Simulation summary

| formula | symmetry | method | result |
|---|---|---|---|
| Cd2ZrN2 | P-3m1 | SG4 | average volume per atom 14.5 Å³/atom |
| KTlPbI4 | Cm | GW (G0W0@HSE06) | calculated electronic band gap 3.62 eV |